Simulation summary

lutetium trifluoride (11-20) (P-3m1), 7.7 Å film | r2SCAN | calculated band gap: 7.49 eV
zirconium titanium nitride ZrTi2N3 (Immm), (010) surface plane, 6.5 Å film | PBEsol | calculated band gap: 0.00 eV
zinc-blende cadmium telluride (F-43m) | GLLB-SC | calculated band gap: 1.45 eV; vs observed: band gap 1.5 eV (bulk)
magnesium mercury zinc telluride Mg2HgZn2Te5 (R3m), (11-20) surface plane, 4.5 Å film | RPBE | calculated band gap: 2.51 eV